Computed values

[r2SCAN+D3(BJ)-ATM] Sc4SbTe4 (C2/m), -2% uniaxial strain along [001]: mean atomic volume = 27.2 A^3/atom
[LDA] tetragonal CaCl2I2Rb2 (I4/mmm, #139): orientationally averaged effective hole mass (harmonic average) = 1.200 m_e, GH = 9.54 GPa, Young's modulus E in the Hill approximation = 24.89 GPa, single-crystal elastic constant C11 = 51.88 GPa, single-crystal elastic constant C12 = 11.66 GPa